Computed values

crystal & space group & functional & result \\
\hline
V$_{6}$O$_{7}$ & Fm$\bar{3}$m & r²SCAN & ρ 5.64 g/cm3; crystal binding energy relative to isolated atoms 6.05 eV per atom; N(E$_{F}$) 0.293 per eV per atom \\
RbNi(SeH)Se & Cmce & r2SCAN+rVV10 & ρ 4.61 g/cm3; energy above the convex hull of competing phases 83 meV per atom; crystal binding energy relative to isolated atoms 3.26 eV per atom \\
CsYTa$_{2}$O$_{7}$ & P4/mmm & r²SCAN & ρ 6.84 g/cm3; crystal binding energy relative to isolated atoms 6.83 eV per atom \\
Pd4SnSb12 & Im-3 & r²SCAN & ρ 7.68 g/cm3; energy above the convex hull of competing phases 70 meV per atom; crystal binding energy relative to isolated atoms 3.13 eV per atom; N(E$_{F}$) 0.47 per eV per atom \\
TlPbBr$_{3}$ & Cmcm & r2SCAN+rVV10 & ρ 6.38 g/cm3; energy above the convex hull of competing phases 17 meV per atom; crystal binding energy relative to isolated atoms 3.00 eV per atom \\
CoSeO3·H2O & #2 & r2SCAN+U & ρ 3.24 g/cm3 \\
perovskite TlCrO$_{3}$ & - & r²SCAN & ρ 9.14 g/cm3; energy above the convex hull of competing phases 141 meV per atom; crystal binding energy relative to isolated atoms 4.41 eV per atom \\
Ba$_{2}$Ca$_{2}$As$_{2}$Te & R$\bar{3}$m & r2SCAN+rVV10 & ρ 4.22 g/cm3; energy above the convex hull of competing phases 2 meV per atom; crystal binding energy relative to isolated atoms 4.11 eV per atom \\
Ti2Ni2GeSi & P21/m & r²SCAN & ρ 6.52 g/cm3; energy above the convex hull of competing phases 23 meV per atom; crystal binding energy relative to isolated atoms 5.32 eV per atom; N(E$_{F}$) 0.12 per eV per atom \\
CrNbF$_{6}$ & P4/mmm & r2SCAN+U & ρ 3.37 g/cm3; energy above the convex hull of competing phases 115 meV per atom; N(E$_{F}$) 0.34 per eV per atom \\
Sr$_{2}$TaVO$_{6}$ & C2/m & r2SCAN+U & ρ 6.70 g/cm3; energy above the convex hull of competing phases -46 meV per atom \\
CaNi$_{5}$Si$_{3}$ & P4/mmm & r²SCAN & ρ 5.93 g/cm3; energy above the convex hull of competing phases 40 meV per atom; crystal binding energy relative to isolated atoms 4.93 eV per atom; N(E$_{F}$) 0.48 per eV per atom \\